First-principles data

| Formula | Case | Method | Remark | Result |
|---|---|---|---|---|
| the reaction CH3CH2OH* → CH2CH2OH* + H* on Ru(0001) precovered with 11.8 F per nm² | 1.02 nm² cell | harmonic transition-state theory on r2SCAN+rVV10//rev-vdW-DF2 | the same calculation in rev-vdW-DF2 missed its lab check on clean surfaces' barriers; the barrier may be too high, as the path starts above the reactants' lowest state | log10(k_1/s⁻¹), forward step, T = 200 °C -3.7; log10(k_1/s⁻¹), forward step, T = 300 °C -1.1; log10(k_1/s⁻¹), forward step, T = 400 °C 0.8; log10 k_b (s⁻¹ per site, unit coverages) at 300 °C 12.0 |
| bond scission of adsorbed CH2OH that gives HCHO* and H* on rhodium (100) | - | harmonic transition-state theory on optB88-vdW//rev-vdW-DF2 | the same calculation in rev-vdW-DF2 missed its lab check on barriers | log10(k_1/s⁻¹), forward step, T = 200 °C 8.3; log10(k_1/s⁻¹), forward step, T = 300 °C 9.1; log10(k_1/s⁻¹), forward step, T = 400 °C 9.7; log10 k_b (s⁻¹ per site, unit coverages) at 300 °C 4.3 |
| reaction Mo(CH2CHCH2)Cp(CO)2* → Mo(CH2CCH2)Cp(CO)2* + H* on Mo(321) precovered with 10.8 O per nm² | 1.67 nm² cell | harmonic transition-state theory on rev-vdW-DF2 | this method missed its lab check on clean surfaces' barriers; an adsorbed state may be short-lived; it may split as it lands; may be too fast, as any rise to the separated fragments isn't counted | log10(k_1/s⁻¹), forward step, T = 200 °C 0.7; log10(k_1/s⁻¹), forward step, T = 300 °C 2.8; log10(k_1/s⁻¹), forward step, T = 400 °C 4.2 |
| loss of a C atom from CC(O)O* to the Ir(100) surface, leaving CO2* + C* | - | harmonic transition-state theory on optB88-vdW//rev-vdW-DF2 | the same calculation in rev-vdW-DF2 missed its lab check on barriers | log10(k_1/s⁻¹), forward step, T = 200 °C 7.9; log10(k_1/s⁻¹), forward step, T = 300 °C 8.9; log10(k_1/s⁻¹), forward step, T = 400 °C 9.7; log10 k_b (s⁻¹ per site, unit coverages) at 300 °C 5.4 |